| Formula | Case | Method | Remark | Ec − ε(2+/0) [eV] | Thermodynamic transition level ε(+2/0) measured downwards from the CBM, after any downhill hop in each charge state [eV] | Ec − Et(+2/0), both charges kept at one site [eV] |
|---|---|---|---|---|---|---|
| an O vacancy in amorphous InGaZnO4 of low density (4.75 g/cm³) | mean over 5 sites with 1 In + 1 Ga + 1 Zn around the O site | DFT-HSE06 | a learned potential made the glass; not checked against measurements; the RPA puts such levels lower in energy | 0.28 | 0.24 | 0.45 |